Ca3RhSi3 [Cmcm, orthorhombic] by r2SCAN -> stiffness coefficient c44 51.5 GPa, stiffness coefficient c55 69.5 GPa, stiffness coefficient c66 30.9 GPa
Rb2ScF5 [C2/m] by r2SCAN -> stiffness coefficient c44 20.0 GPa, stiffness coefficient c55 18.0 GPa, stiffness coefficient c66 17.9 GPa, stiffness coefficient c15 0.7 GPa, stiffness coefficient c25 2.0 GPa, stiffness coefficient c35 -2.5 GPa
CrSnSe4 [C2/m, monoclinic] by r2SCAN+rVV10 -> stiffness coefficient c11 43.5 GPa, stiffness coefficient c12 29.5 GPa, stiffness coefficient c13 21.9 GPa, stiffness coefficient c22 81.7 GPa, stiffness coefficient c23 35.2 GPa, stiffness coefficient c33 105 GPa
LaCuSnSe3 [P21/m] by r2SCAN+rVV10 -> stiffness coefficient c11 73.2 GPa, stiffness coefficient c12 39.2 GPa, stiffness coefficient c13 32.7 GPa, stiffness coefficient c22 109 GPa, stiffness coefficient c23 23.4 GPa, stiffness coefficient c33 89.2 GPa